{"formula": "NH2- and NH-covered beta-phase Si3N4(0001) (6.0 and 6.0 per nm², respectively)", "case": "surface N atom (bonded to H and Si, and to Ti of the adsorbate; accepting an H bond from N; 0.1 Å above the adsorbate-free surface's top heavy atom) beside intact adsorbed TiI4, surface coverage 0.67 nm⁻²", "xc": "r2SCAN on r2SCAN+rVV10 geometries", "remark": "a bond of the surface opens", "Q_Bader of N (ground state) [e]": -1.69, "Bader charge on core-ionised N, counting the hole's positive charge [e]": -1.46}
{"formula": "(101)-oriented α-cristobalite SiO2 with a single-silanol surface concentration of 4.9 × 10¹⁴ cm⁻²", "case": "N atom (in Cl2H2NSi; bonded to 2 H and Si; accepting an H bond from O, donating an H bond to O) of the adsorbed product of the step O-SiCl3* + NH3 → O-SiCl2(NH2)* + HCl (earlier: SiCl4 binds at O-H and loses Cl as HCl), surface coverage 0.61 nm⁻²", "xc": "r2SCAN on r2SCAN+rVV10 geometries", "remark": "the product may have lower forms", "Q_Bader of N (ground state) [e]": -1.65, "Bader charge on core-ionised N, counting the hole's positive charge [e]": -1.41, "Bader electrons gained by the adsorbate upon core-hole creation (overestimates the charge transfer)": 0.13}